First-principles data

formula & symmetry & system & theory & result \\
\hline
orthorhombic intermetallic LaAu & Pnma, No. 62 & - & SevenNet-l3i5 (machine-learned potential) & volume 28.1 Å³ per atom \\
Ti5MnIr6 & Immm & Pd substituting for Ir (13-fold site), 1 in 12 & HSE06 & substitution energy 0.84 eV \\